DFT-r2SCAN gives Y3Si2 (#127) an atomic volume of 23.9 Å³ per atom.

DFT-r2SCAN predicts that PdPtBi (C2/m) has a width of the hyperbolic region of 0.00 eV and an avg. Im ε_inter for λ from 800 to 2500 nm of 41.

r²SCAN+U+rVV10 predicts that Cr2CaF12 (#2) has a Pugh's ductility index (B/G) of 1.90, a longitudinal sound velocity of 3.21 km/s, a transverse speed of sound of 1.78 km/s, a mean sound velocity vm of 1.99 km/s, a Debye temperature of 252 K and a glass limit of κ_lat of 0.68 W/m-K.

r²SCAN+rVV10 gives K2Te (Fm-3m) a hydrostatic pressure coefficient of the energy gap of 154 meV/GPa, a calculated volumetric deformation potential of the energy gap of -2.34 eV, a calculated direct-gap volume deformation potential aV of -2.74 eV and a B of 15.1 GPa.

DFT-r2SCAN predicts that InCuNi2 (#59) has a magnitude of the Cu quadrupole coupling constant of 3.47 MHz, a highest ν_NQR(Cu) of 1.87 MHz, an EFG tensor eigenvalue Vzz for In of -2.21 ×10²¹ V/m², a ηQ(In) of 0.47, a magnitude of the In quadrupole coupling constant of 41.2 MHz and a highest ν_NQR(In) of 6.75 MHz.

r²SCAN+rVV10 gives RbNaPdSb2 (Cmcm) a volume-specific absorption cross-section σ_abs/V of a small sphere in H₂O (400–700 nm) of 20 μm²/μm³ and a volume-specific absorption cross-section σ_abs/V of a small sphere in H₂O (700–1350 nm) of 2.5 μm²/μm³.

r²SCAN+rVV10 predicts that PuCdRbS3 (#11) has a calculated energy gap of 0.59 eV.

DFT-r2SCAN predicts that RuLa (#62) has a ρλ product along the least favorable axis of 58.4 ×10⁻¹⁶ Ω m².

r²SCAN+U+rVV10 gives cesium hexachlorotungstate(V) (#15) an elastic stiffness constant C44 of 7.6 GPa, an elastic stiffness constant C55 of 9.1 GPa, an elastic stiffness constant C66 of 7.8 GPa, an elastic stiffness constant C15 of -2.3 GPa, an elastic stiffness constant C25 of 3.0 GPa and an elastic stiffness constant C35 of 0.1 GPa.

r²SCAN+U predicts that NiPrO3 (#62) (remark: 4f levels left out) has a net non-4f magnetic moment of 1 μB per formula unit, a magnetization μ₀M without 4f moments of 0.21 T and a P(EF) in % without 4f magnetic moments of 100.

r²SCAN+rVV10 predicts that In3Te (#44) has a volume-specific absorption cross-section σ_abs/V of a small sphere in H₂O (400–700 nm) of 9.5 μm²/μm³ and a volume-specific absorption cross-section σ_abs/V of a small sphere in H₂O (700–1350 nm) of 3.8 μm²/μm³.

DFT-r2SCAN predicts that CoTi6As2 (#189) has an elastic stiffness constant C11 of 266 GPa, an elastic stiffness constant C12 of 107 GPa, an elastic stiffness constant C13 of 92.1 GPa, an elastic stiffness constant C33 of 211 GPa and an elastic stiffness constant C44 of 103 GPa.